{"compound": "(013) Ir2W surface", "space_group": "#71", "method": "r²SCAN", "WF [eV]": 5.16}
{"compound": "α-WB", "space_group": "I41/amd", "system": "(001) surface", "method": "r²SCAN", "WF [eV]": 4.56}
{"compound": "B2 RhGa", "space_group": "Pm-3m", "system": "(100) surface", "method": "r²SCAN", "WF [eV]": 4.38}
{"compound": "MgNi6Si4", "space_group": "R-3m", "system": "(02-21) surface, no spin", "method": "r²SCAN", "WF [eV]": 4.53}